First-principles data

* Zr2CuS4 (space group I4_1/amd): HSE06 hybrid DFT N(E) within ~0.4 eV of EF 0.320 states/eV per atom
* TiAu2 (space group I4/mmm), Ta_Ti defect, 1 of 9 replaced: BLYP (remark: doubtful: it includes the strain energy of another functional's geometry) substitution energy E_sub 1.45 eV
* Au12AgIn3 (space group Amm2): WC N(E) within ~0.4 eV of EF 0.300 states/eV per atom
* LaScBi2O6 (space group R3), Sn_Bi defect (site 2 of 2), 1 of 6 replaced: r2SCAN+D3(BJ)-ATM substitution energy E_sub -0.22 eV
* Ca2GeP2 (space group Cmc2_1), P_i^{×} defect, pure-element reservoirs, 30-atom supercell: r2SCAN+D3(BJ)-ATM E_f 1.37 eV
* Cd2OSe (space group Cmc21), (110) surface, 7.2 Å film: HSE06 hybrid DFT (remark: doubtful: it includes the strain energy of another functional's geometry) surface formation energy 0.21 J/m2
* Rb3TaSe2Po2 (space group Fmm2), (110) surface, 21.2 Å film: HSE06 hybrid DFT ⟨dNN⟩ 2.867 Å, slab thickness d between the centres of the outermost atoms 20.31 Å, shortest nearest-neighbor distance 2.354 Å
* CaMgCu (space group P4/nmm): r2SCAN+D3(BJ) V/N 22.4 Å³ per atom
* Ba2Au2SnAs (space group P-6m2), V_Au^{×} defect (next to 3 As), pure-element reservoirs, 24-atom supercell: DFT (PBEsol) E_f 0.98 eV
* Ti6Bi2P (space group P-62m), (10-10) surface plane, 18.8 Å thick: HSE06 hybrid DFT calculated electronic band gap 0.00 eV
* VRu3 (space group Pm-3m), (111) surface, 10.8 Å film: rMS-RPBEl (remark: doubtful: it includes the strain energy of another functional's geometry) surface formation energy 2.44 J/m2
* rock-salt GaN (space group Fm-3m), V substituting for Ga, 1 in 16: r2SCAN+D3(BJ)-ATM (remark: doubtful: the run may have ended in a false, metastable or unconverged electronic or spin state) substitution energy E_sub -1.13 eV
* Ca3Sn (space group P6_3/mmc), (0001) surface plane, 8.3 Å thick: r2SCAN meta-GGA surface formation energy 0.70 J/m2
* corundum-type titanium sesquioxide, (11-20) surface plane, 10.1 Å thick: HSE06 hybrid DFT calculated minimum vertical band gap 0.861 eV
* RhPt4Pd7 (space group P-3m1), Au_Pt defect (site 2 of 2), with 25% gold: r2SCAN meta-GGA a-axis length 2.767 Å, lattice constant c 27.32 Å, average distance from the impurity site to the 12 nearest atoms 2.819 Å, change in cell volume per atom 1.244 %
* In4Al3Sb7 (space group Imm2), Pb substituting for In (site 2 of 2), 1 in 8: HSE06 hybrid DFT (remark: doubtful: it includes the strain energy of another functional's geometry) substitution energy E_sub 1.25 eV
* Zr3SnS8 (space group Cm): rev-vdW-DF2 V/N 22.9 Å³ per atom
* GeSe (space group R-3m), sheet, 2 layers: HSE06 hybrid DFT (remark: doubtful) average electron effective mass 0.14 m₀
* Pt6AgSn (space group P4/mmm), Mg_Ag defect, 1 of 4 replaced: DFT (PBEsol) substitution energy E_sub -2.57 eV
* CoNi2Al2 (space group I4/mmm), (001) surface plane, 21.5 Å thick: HSE06 hybrid DFT N(E) within ~0.2 eV of EF 0.309 states/eV per atom
* La4RuAu (space group C2/c), (100) surface plane, 8.3 Å thick: HSE06 hybrid DFT N(E) within ~0.2 eV of EF 0.969 states/eV per atom
* Zr2Ag (space group I4/mmm), Au_Ag defect, 1 of 9 replaced: DFT (PBEsol) N(E) within ~0.4 eV of EF 0.768 states/eV per atom
* Sr3ScIn12 (space group P4/mmm), V_In^{×} defect (site 5 of 5), supercell size: 32 atoms: r2SCAN meta-GGA average outward displacement of the defect's nearest neighbors -0.058 Å, largest displacement of a host atom 0.265 Å
* Ba2Ag6In (space group P-3m1): BLYP (remark: doubtful: it includes the strain energy of another functional's geometry) ΔEf -0.29 eV atom⁻¹
* EuHg3, thin (0001)-oriented layer, thickness ~8 Å, Cd replacing the outermost Eu atoms: r2SCAN meta-GGA work function Φ 3.90 eV
* Ba2MgAl2As4 (space group C2/m), (010) surface plane, 4.0 Å thick: DFT (PBEsol) ionisation energy 3.69 eV
* ZrTi3Co2Ni2Ge4 (space group Pm): DFT-LDA N(E) within ~0.4 eV of EF 0.758 states/eV per atom
* CdSnGe2O6 (space group C2/c), (001) surface plane, 10.5 Å thick: r2SCAN meta-GGA ionisation energy 5.83 eV
* TaRuCu2 (space group I4/mmm), (100) surface plane, 9.1 Å thick: N12 (remark: doubtful: it includes the strain energy of another functional's geometry) surface formation energy 2.57 J/m2
* Y6In2NO (space group Fm-3m), S_N defect, with 25% sulfur: vdW-DF N(E) within ~0.4 eV of EF 0.507 states/eV per atom
* ZrCu3 (space group C2/m), neutral Cu-on-Zr antisite (16-fold site), 36-atom cell, Cu-rich: DFT (PBEsol) E_f -0.03 eV
* YNi11Si (space group C2/m), Si_Ni^{×} defect (next to 8 Ni and 2 Si), pure-element reservoirs, 26-atom supercell: HSE06 hybrid DFT (remark: doubtful: it includes the strain energy of another functional's geometry) E_f -0.70 eV